Computed values

Within PBEsol, Ba2ZrSnO6 [P4/mmm, No. 123] ((001) in-plane biaxial strain of +1%) is found to have a strain energy of 2.681 meV per atom and a mean in-plane stress σ∥ (positive = tensile) of 3.166 GPa.
Within PBE, ScIn4AlN6 [Cm, No. 8] (-1% uniaxial deformation along [100]) is found to have a strain energy of 0.775 meV per atom and a uniaxial normal stress (compression negative) of -1.580 GPa.